With DFT (PBEsol), we obtain for orthorhombic MgPb2S2Se (space group #71) (remark: without LO-TO splitting) a top optical phonon of 216 cm-1.
Calculations on rhombohedral cadmium gallium bismuth oxide Cd2GaBiO6 (space group #146) (in the unit cell of Cd2AlBiO6) with MACE-MPA-0 (machine-learned potential) (remark: without LO-TO splitting) yield a top optical phonon of 623 cm-1.
With DFT (r2SCAN), we obtain for rhombohedral calcium bismuth tin oxide CaBi2SnO6 (space group #146) (+1% strain along the [11-20] axis, no transverse cell relaxation) (remark: without LO-TO splitting) a top optical phonon of 616 cm-1.
Calculations on rhombohedral hafnium tin sulfide HfSn2S6 (space group #148) (at p = 2 GPa) with r2SCAN+D3(BJ) (remark: without LO-TO splitting) yield a top optical phonon of 341 cm-1.
With MACE-MPA-0 (machine-learned potential), we obtain for monoclinic KO2Cl (space group #15) (remark: without LO-TO splitting) a top optical phonon of 792 cm-1.
Calculations on tetragonal Sr-Ca-Mg compound SrCa4Mg (space group #123) with GAM (remark: without LO-TO splitting) yield a top optical phonon of 215 cm-1.
Calculations on V4MoAl (space group P4/mmm) with MACE-MPA-0 (machine-learned potential) (remark: without LO-TO splitting) yield a top optical phonon of 331 cm-1.
With SG4, we obtain for hexagonal Hf2SiO (space group #194) (remark: without LO-TO splitting) a top optical phonon of 467 cm-1.